Within PBE+D3(BJ), monoclinic Hf3ZrSe5Te3 (No. 6) ((001) in-plane biaxial strain of -1.5%) is found to have a cell length a of 6.428 angstrom, a lattice parameter b of 3.733 angstrom, a c-axis length of 12.72 angstrom, a ρ of 7.638 g/cc, a mean nearest-neighbour (NN) spacing of 2.705 angstrom and a smallest first-neighbour distance of hafnium of 2.640 angstrom.